Simulation summary

| Compound | Space group | Method | Remark | Result |
|---|---|---|---|---|
| CaIn₄V₂ | I4/mmm, No. 139 | DFT-r2SCAN | not the ground state | density of states within about 0.2 eV of the Fermi energy 0.667 states/eV per atom; spin polarization P close to the Fermi level 3.72 %; maximum local spin moment 2.401 μB |
| AgPt₅ | P-62m, No. 189 | MN12-L | - | density of states within about 0.2 eV of the Fermi energy 1.494 states/eV per atom |